## amorphous In-Ga-Zn oxide (In:Ga:Zn = 1:4:1), H atom (neighbours Zn at 1.67 Å (which has 3 O), Zn at 2.05 Å (4 O), In at 2.15 Å (5 O); nearest O at 2.60 and 2.61 Å) at an O vacancy holding one H (charge 0; as H on metal; the missing O was bonded to 1 In, 1 Ga and 2 Zn; nearest metals Zn at 1.7 Å, Zn at 1.9 Å, Ga at 2.2 Å, In at 2.4 Å and Ga at 3.5 Å)
HSE06 on r2SCAN geometries results
remark: a learned potential made the glass; this form is never the stable one in HSE06
net s spin on the atom (in its PAW sphere): 0.001 electrons

## bare (0001) face of ruthenium, reaction HfCl4 → HfCl3* + Cl* at a full inhibitor layer of 1,2,4-triazole (bound by triazole → C2H3N3*; 3.8 per nm²), 1.57 nm² supercell
r2SCAN+rVV10 results
remark: an unconfirmed saddle; the inhibitors move aside, over an unknown barrier
reacting Hf-Cl distance at the transition state: 3.58 Å
reacting Hf-Ru distance at the transition state: 4.43 Å
reacting Cl-Ru distance at the transition state: 2.39 Å

## LaRu4Sb12 (Im-3), r2SCAN structure
LAK + Boltzmann transport with a constant mean free path results
remark: the same calculation in r2SCAN missed its lab check
ordinary weak-field Hall coefficient at 295 K (negative if electron-like): 16.1 ×10⁻¹⁰ m³/C

## the aqueous cleavage of the Ti-O bond of Ti(OH)3-OSi(OH)3 (a cluster model of a silicate of Ti) by HF, 3 further explicit waters, etchant at 1 mol/L, a path on which the metal first binds the new group
PBE0-D3(BJ)/SMD//B3LYP-D4 results
remark: this method missed its lab check; includes the metal's uptake of water; the metal may hold too few waters; forms with a further bridge, which can be much lower, were left out
Gibbs energy of the product complex relative to the separated reactants (25 °C): -7.1 kJ/mol

## gaseous Mo(NtBu)Cl2, name: (tert-butylimido)dichloromolybdenum
ωB97M-V//ωB97X-D3(BJ) results
remark: not checked against measurements; a ground state's spin is unsure
adiabatic electron affinity: 1.59 eV
anion vertical detachment energy: 1.62 eV

## amorphous InGaZnO4 of low density (4.75 g/cm³), O atom (neighbours Ga at 1.82 Å (which has 4 O), Zn at 1.92 Å (4 O), In at 2.05 Å (5 O)), defect-free, quenched sample 3
HSE06 ΔSCF on r2SCAN geometries results
remark: not checked against measurements; a learned potential made the glass
core-level O 1s binding-energy shift (relative to its element's mean in the defect-free film): 0.00 eV

## acid dissociation equilibrium [Mo(NH3)(H2O)5]³⁺ ⇌ [Mo(NH3)(OH)(H2O)4]²⁺ + H⁺ in water
ωB97M-V/SMD//B3LYP-D4 with 12 explicit outer waters results
remark: this method missed its lab check; the method's mean absolute error on like measurements is 1.6 log units
pKa at 25 °C: 3.6
standard Gibbs energy of reaction at 25 °C: 20.3 kJ/mol

## H-covered Si(001)-2×1, band of the bend of GeH bonded to B, Ge and two Si (2 modes per cell) at the reacting site after the step BH3(g) + H* → BH2* + H2(g) (at a surface Ge atom next to Ge), 2.4 nm² cell
rev-vdW-DF2 results
remark: not checked against measurements; the product may have lower forms
infrared intensity (per cell, field normal to the surface): 0.4 km/mol

## a-SiO2 (4.1 OH/nm²), band of the O-C stretch of CH3 bonded to O (mixed with the antisymmetric Si-O stretch of O bonded to two Si; the lower in wavenumber of 2 such; one mode per cell) at the reacting site after the step O-H* + SiPh(OMe)3 → O-SiPh(OMe)2* + MeOH, cell area 1.5 nm²
rev-vdW-DF2 results
remark: not checked against measurements; one small patch, and a learned potential made the glass; the product may have lower forms
infrared intensity (per cell, field normal to the surface): 0.3 km/mol

## gas-phase reaction SeH(iPr) → SeH2 + propene
transition-state theory on ωB97M-V//PBE0-D3(BJ) results
remark: not checked against measurements
log10 of the high-pressure rate constant in s⁻¹ (200 °C): -14.2
log10 of the high-pressure rate constant in s⁻¹ (300 °C): -9.3
log10 of the high-pressure rate constant in s⁻¹ (400 °C): -5.9

## an NbOI2-type monolayer of NbOI2, relaxed from a polar start
GGA-PBEsol results
remark: the same calculation in r2SCAN+rVV10 missed its lab check
polar displacement of the metals along the metal-oxygen chain axis: 0.038 Å

## In2O3 with an amorphous structure, O atom (bonded to 4 In at 2.08 to 2.41 Å), melt-quench model no. 4, without defects
r²SCAN results
remark: such values missed their lab check; a learned potential made the glass
quadrupole coupling C_Q of ¹⁷O: -3.01 MHz
field-gradient asymmetry η: 0.34

## HBr/m-HfO2(-111), hydroxylated (terminal OH: 2.3 nm⁻², bridging OH: 2.3 nm⁻², H2O: 2.3 nm⁻²), adsorbed without dissociation, 0.76/nm²
r2SCAN+rVV10 results
remark: at best metastable, as a reacted form is lower in r2SCAN+rVV10
net Bader charge on the adsorbate: 0.04 e
vacuum level shift on adsorption: -0.23 eV

## non-crystalline In–Ga–Zn oxide with [In]:[Ga]:[Zn] = 10:1:1, In atom (bonded to 5 O; 3.59 Å from the defect) at an O vacancy holding one H (charge +1; as H on metal; the missing O was bonded to 3 In; nearest metals In at 1.9 Å, In at 2.2 Å, In at 2.8 Å, In at 3.3 Å and In at 3.6 Å)
HSE06 on r2SCAN geometries results
remark: such values missed their lab check, which had only other elements; a learned potential made the glass
quadrupole coupling C_Q of ¹¹⁵In: 168 MHz

## gaseous TiCl3(OH), name: trichloro(hydroxo)titanium
r2SCAN-D4//ωB97X-D3(BJ) results
remark: not checked against measurements
vertical ionization energy: 10.96 eV
adiabatic ionization energy: 10.76 eV
vertical electron affinity: 1.31 eV
adiabatic electron affinity: 1.95 eV
anion vertical detachment energy: 2.40 eV

## Ga-doped m-Hf0.5Zr0.5O2 (P21/c), 6.25 cat% Ga, with 1.56% compensating O vacancies, epitaxially strained to the (001) plane of the polar phase at +3% biaxial strain, in its own lowest-energy orientation, single Hf15Zr15Ga2O63 SQS
LDA results
remark: not checked against measurements
shortest edge of the pseudocubic cell: 5.041 Å
middle edge of the pseudocubic cell: 5.135 Å
longest edge of the pseudocubic cell: 5.341 Å